Simulation summary

With one-shot HSE06 on r2SCAN+rVV10 orbitals and geometries, we obtain for a free-standing (001) film of 2 cation layers cut from monoclinic (P21/c) Hf0.5Zr0.5O2 (Hf and Zr in alternate planes, with 2 H2O taken up on each face per 27 Å² cell) (remark: not checked against measurements) an energy relative to the bulk monoclinic (P21/c) phase and free H2O at 0 K of 42.1 meV per cation and an energy of the crystal that it was cut from relative to the bulk monoclinic (P21/c) phase of 0.1 meV per cation.
With optB88-vdW//r2SCAN+rVV10, we obtain for tricarbonyl(1,3-cyclohexadiene)ruthenium adsorbed on a full inhibitor layer of acetic acid (bound by AcOH → C2H3O2* + ½ H2; 7.6 per nm²), less one molecule per cell, on Ru(0001) (clean surface) (slab cell with a surface area of 1.57 nm²) (remark: not checked against measurements) a molecular adsorption energy (negative if bound) of -0.63 eV.
Calculations on a Si atom (in C5H15N2Si; bonded to 2 N and C, and to O of the surface) of the adsorbed product of the step O-H* + SiMe2(NMe2)2 → O-SiMe(NMe2)2* + CH4 on SiO2(101) (α-cristobalite, single SiOH: 4.9 nm⁻²) (θ = 0.61 nm⁻²) with PBEsol ΔSCF on r2SCAN+rVV10 geometries (remark: its lab check passed, but had no case like this; the product may have lower forms) yield a core-level Si 2p3/2 binding energy (from the vacuum level of the adsorbate-free surface, calibrated to one measured line) of 106.89 eV and a core-level Si 2p3/2 binding-energy shift (relative to the substrate's own line) of -1.51 eV.
With HSE06 on r2SCAN geometries, we obtain for an O atom (bonded to 1 In, 1 Ga and 1 Zn; to 2 In, 1 Ga and 1 Zn without the defect; 2.32 Å from the defect) at interstitial H (charge -1; as a hydroxyl; nearest metals Zn at 2.5 Å, In at 2.5 Å, In at 2.7 Å, Zn at 2.7 Å and Zn at 2.8 Å) in a-InGaZnO4 (cooling rate 270 K/ps) (remark: such values missed their lab check; a learned potential made the glass; the structure isn't a minimum in HSE06; it may ionize in a larger cell; metals trap two of the electrons, and in HSE06 such forms are almost never as stable as charge +1; includes a lasting rearrangement of the glass) a quadrupole coupling C_Q of ¹⁷O of 3.93 MHz.
Calculations on an In atom (bonded to 5 O at 2.10 to 2.13 Å) in amorphous 3:1:2 indium-gallium-zinc oxide (pristine, quenched model 4) with r2SCAN with semicore states (remark: such values missed their lab check, which had only other elements; a learned potential made the glass) yield a quadrupole coupling C_Q of ¹¹⁵In of 352 MHz.
Calculations on the ligand transfer O* + SOCl2 → O-SOCl* + Cl*, which hands Cl to a top Zr atom (originally bonded to 6 O) on unmodified (-111) face of monoclinic-phase ZrO2 (A = 1.33 nm² per surface cell) with ωB97M-V//r2SCAN+rVV10 (remark: not checked against measurements; the ligand ends on another atom) yield a reaction energy (from the separated reactants to the product) of -3.50 eV.
With rev-vdW-DF2, we obtain for the band of the skeletal bend at Mo bonded to Cl, Ge and two O (one mode per cell) at the reacting site after the step Ge-H* + MoO2Cl2 → Ge-MoO2Cl* + HCl on Ge(100)-(2×1), with one H on each dimer atom (1.3 nm² cell) (remark: the product may have lower forms) a harmonic wavenumber of 313 cm-1.
With hybrid DFT (HSE06), we obtain for interstitial O next to interstitial O in β-Ga2O3 (C2/m) (charge -1, spin 1/2, about Ci symmetry, nucleus: Ga with 6 O at 1.94 to 2.11 Å, 4.26 Å from the atom with the most spin, mean of 2 alike) (remark: this charge is never the stable one; the isotropic part lacks core polarization) a principal ⁶⁹Ga hyperfine value (smallest in size) of 2.66 MHz, a principal ⁶⁹Ga hyperfine value (middle in size) of 2.71 MHz and a principal ⁶⁹Ga hyperfine value (largest in size) of 6.72 MHz.
Calculations on an F atom (bonded to Mo; F-Mo 1.84 Å) of intact adsorbed MoF6 on TiN(111), with a full layer of O in the places of the next N, and H on one O in three (coverage 1.08 per nm²) with r2SCAN+rVV10 (remark: an idealized termination; may be in another magnetic state; a bond of the surface opens) yield a height above the adsorbate-free surface's top heavy atom of 3.5 Å.
Calculations on the etch step CF4(g) → CF3 (on 1 O and 1 Ti) + F (on 1 Ti) (CF4 breaking its C-F bond) on bare TiO2 anatase (001) (A = 1.28 nm² per surface cell) with r2SCAN+rVV10 (remark: the saddle covers only a later part of the step) yield a Bader charge of the reacting Ti atom at the transition state of 2.33 e, a Bader charge of the reacting O atom at the transition state of -0.93 e, a Bader charge of the reacting C atom at the transition state of 2.52 e and a Bader charge of the reacting F atom at the transition state of -0.64 e.
With RPBE//rev-vdW-DF2, we obtain for TaBr* + * → Ta* + Br* on Si-terminated TaSi2(10-12), with * a surface site (remark: this method puts whole depositions too far uphill) a reaction energy (each species adsorbed separately) of 1.39 eV.
With r2SCAN+rVV10, we obtain for bis(ethylbenzene)molybdenum adsorbed on a full inhibitor layer of butanethiol (bound by BuSH → C4H9S* + ½ H2; 5.9 per nm²), less one molecule per cell, on Mo(110) (clean surface) (slab cell with a surface area of 1.54 nm²) a shortest distance from the molecule's C to an inhibitor's H of 2.58 Å, a height of the precursor's Mo above the undisturbed layer's top heavy atom of 3.3 Å and a net Bader charge of the adsorbed molecule of 0.01 e.
Calculations on an MFM capacitor at V = 0 (film: Pca21 Hf0.5Zr0.5O2 (001), both electrodes: IrO2 (100) with O termination) (8 cation planes thick, ordered alloy, rutile IrO2 strained to fit the film, abrupt single-domain model, polarization counted from cubic fluorite) with LDA on r2SCAN+rVV10 geometries (remark: the same calculation in HSE06 missed its lab check; the film became distorted at an interface) yield an electron barrier (interface that the polarization points away from) of 3.01 eV, an electron barrier (interface that the polarization points toward) of 1.39 eV, a hole barrier (interface that the polarization points away from) of 0.96 eV and a hole barrier (interface that the polarization points toward) of 2.58 eV.
Calculations on a SrTiO3/CaHfO3 superlattice (perovskite structure, (111) orientation) (layers alternately 1 and 1 cation planes thick, stress-free, Pc space group) with r2SCAN+rVV10 (remark: not checked against measurements) yield a mean bond length of Ti of 1.964 Å, a shortest bond of Ti of 1.948 Å, an effective coordination number of Ti of 6, a largest displacement of Ti from its ideal site of 0.01 Å and a largest displacement of O from its ideal site of 0.50 Å.
With ωB97M-V/SMD//B3LYP-D4, we obtain for the acidic hydrolysis of the Si-Si bond of Si(SiH3)F2-SiH3 (Si cluster model) by H3O⁺(aq) (3 more waters included explicitly, 1 mol dm⁻³ etchant, proceeds directly with no adduct) (remark: this method missed its lab check; probably too high, as the hydronium must stay beside the bond) a Gibbs energy barrier at 25 °C (largest rise from the reactants or any minimum reached first) of 150.3 kJ/mol, a log10 of the Eyring rate per bond in s⁻¹ (25 °C, 1 mol/L of etchant) of -13.5 and a log10 of the second-order Eyring rate constant per bond in L mol⁻¹ s⁻¹ (25 °C, dilute limit) of -13.5.
With r2SCAN+rVV10, we obtain for a freestanding corundum-type Al2O3 (α phase, R-3c) nanosheet with (01-12) faces and a thickness of 8 cation layers (Miller indices based on a 4.8 × 4.8 × 13.0 Å unit cell, each surface carrying 1 extra O in peroxide form per 24 Å² cell) (remark: not checked against measurements) a mean cation Bader charge in cation layer 1 (counted from the surface, mean of both faces) of 2.51 e, a mean cation Bader charge in cation layer 2 (counted from the surface, mean of both faces) of 2.51 e, a mean cation Bader charge in cation layer 3 (counted from the surface, mean of both faces) of 2.52 e and a mean cation Bader charge in cation layer 4 (counted from the surface, mean of both faces) of 2.52 e.
With HSE06 on r2SCAN geometries, we obtain for an O atom (bonded to 1 In and 2 Ga; 3.41 Å from the defect) at an O vacancy (charge +2; the missing O was bonded to 1 In, 1 Ga and 2 Zn; nearest metals Zn at 1.9 Å, Ga at 2.0 Å, In at 2.0 Å, Zn at 2.7 Å and Zn at 3.7 Å) in amorphous 2:1:1 indium-gallium-zinc oxide (remark: such values missed their lab check; a learned potential made the glass; includes a lasting rearrangement of the glass) a quadrupole coupling C_Q of ¹⁷O of 6.07 MHz.
With rev-vdW-DF2, we obtain for the reaction Ir(CH2CHCHCH2)Cp(g) + 47/2 O3(g) → Ir(s) + 9 CO2(g) + 47/2 O2(g) + 11/2 H2O(g) (remark: this method missed its lab check, putting depositions too far uphill) an electronic reaction energy of -81.39 eV, a reaction free energy with each gas at 1 bar (200 °C) of -90.25 eV, a reaction free energy with each gas at 1 bar (300 °C) of -92.19 eV and a reaction free energy with each gas at 1 bar (400 °C) of -94.09 eV.
With r2SCAN+rVV10, we obtain for PH3 on amorphous HfO2 with 6.7 OH/nm² (molecular adsorption, coverage 0.84 nm⁻²) (remark: one small patch, and a learned potential made the glass) a shortest bond from adsorbate P to surface Hf of 2.98 Å and a largest change in P-H bond length on adsorption of -0.006 Å.
Calculations on a Si atom (bonded to 3 O at 1.61 to 1.62 Å and 1 Si at 2.43 Å; 1.3 Å from the defect's centre; 4.4 Å into the amorphous SiO2 from the interface) at an O vacancy (charge 0; 3.9 Å into the amorphous SiO2 from the interface) in a stack of SiO2 on Si(001) (model 2) with r2SCAN ΔSCF on HSE06 geometries (remark: atoms' shifts narrowly missed their lab check; one small model of the interface; the frozen core made Si's shifts 12% too large in test molecules) yield a core-level Si 2p binding-energy shift (relative to the same atom without the defect) of -0.61 eV.
Calculations on the mean line of the regular O atoms inside the amorphous HfO2 in a stack of amorphous HfO2 on an amorphous InGaZn4O7 substrate with PBEsol on HSE06 geometries (remark: one small model of the interface) yield a standard deviation over atoms of the initial-state O 1s shift of 0.27 eV.
With PBEsol ΔSCF on r2SCAN+rVV10 geometries, we obtain for an N atom (in Cl4H5HfN3Ta; bonded to H, Ta and Hf) of the adsorbed product of the step Hf-N-H* + TaCl5 → Hf-N-TaCl4* + HCl (earlier: HfCl4 binds at N-H and loses Cl as HCl, then NH3 replaces the grafted group's Cl with NH2, releasing HCl (three times)) on β-Si3N4(0001) with 6.0 NH2 and 6.0 NH per nm² (coverage 0.67 per nm²) (remark: not checked against measurements; the product may have lower forms) a core-level N 1s binding-energy shift (relative to N bonded to 3 H in gaseous NH3) of -5.44 eV.
Calculations on the point defect In_Si in Si (in the q = -1 charge state) with hybrid DFT (HSE06) yield a distance from In to Si (the 4 nearest Si) of 2.50 Å and a stretching force constant between In and Si (the 4 nearest Si) of 7.8 eV/Å².
With transition-state theory on r2SCAN+rVV10, we obtain for the reaction Mo(C6H6)2 → Mo(C6H6)* + C6H6* on Co(0001) (clean surface) (0.84 nm² supercell, gas pressure 10 Pa) (remark: this method missed its lab check on sticking probabilities; a higher saddle may lie on the way; a structure isn't fully relaxed; crowded by its periodic images; the adsorbed molecule has a nearly broken bond; the saddle covers only part of the step; with estimated vibrations) a log10 of the net rate per site in s⁻¹, ignoring competing reactions (150 °C) of 3.6, a log10 of the net rate per site in s⁻¹, ignoring competing reactions (250 °C) of 4.1, a log10 of the net rate per site in s⁻¹, ignoring competing reactions (350 °C) of 4.1 and a log10 of the net rate per site in s⁻¹, ignoring competing reactions (450 °C) of 4.0.
Calculations on the gas-phase dissociation MnMe(CO)⁺ → MnMe + CO⁺ with ωB97M-V//ωB97X-D3(BJ) (remark: not checked against measurements; unsure, as CCSD(T) disagrees; a ground state's spin is unsure) yield a dissociation energy at 0 K of 8.48 eV.
Calculations on AlI2Pd5 (I4/mmm) (at the r2SCAN equilibrium geometry) with r2SCAN + SOC (remark: without dispersion, so weakly bound layers or chains may lie too far apart) yield a mean Fermi velocity of 3.98 ×10⁵ m/s.
With rev-vdW-DF2, we obtain for Cr_W with an adjacent S vacancy in freestanding single-layer 2H-WS2 (remark: its spin or shape changed in this method; not checked against measurements) a binding energy (positive if they attract) (between neutral defects) of 0.04 eV.
With optB88-vdW//rev-vdW-DF2, we obtain for the surface reaction WHO2Cl* + H* ⟶ WO2Cl* + H2* on the W(110) slab (remark: this method puts whole depositions too far uphill) a reaction energy (each species adsorbed separately) of 0.55 eV.
Calculations on gaseous Rh(SiH3)(CO)3 (name: tricarbonyl(silyl)rhodium) with ωB97M-V without VV10//ωB97X-D3(BJ) (remark: not checked against measurements) yield a mean static electronic polarizability of 16.6 Å³.
Calculations on the reaction 2 Ni(CH2CHCH2)2(g) + SiH3CH3(g) → Ni2Si(s) + 7/2 CH3CHCH2(g) + 1/2 CH2CCH2(g) + CH3(g) with rev-vdW-DF2 (remark: this method missed its lab check, putting depositions too far uphill) yield an electronic reaction energy of -1.97 eV, a reaction free energy with each gas at 1 bar (200 °C) of -3.55 eV, a reaction free energy with each gas at 1 bar (300 °C) of -3.90 eV and a reaction free energy with each gas at 1 bar (400 °C) of -4.24 eV.
Calculations on the perovskite polymorph of SrTiO3 (stress-free, space group Cc) with r2SCAN+rVV10 (remark: not checked against measurements) yield a mean bond length of Sr of 2.743 Å, an effective coordination number of Sr of 11.7, a mean bond length of Ti of 1.949 Å and an effective coordination number of Ti of 5.9.
With optB88-vdW//rev-vdW-DF2, we obtain for the dissociation of adsorbed Hacac into adsorbed acac and H on Cu(111) (Hacac: acetylacetone (enol), acac: acetylacetonate) (remark: not checked against measurements) a reaction energy (each species adsorbed separately) of 0.10 eV.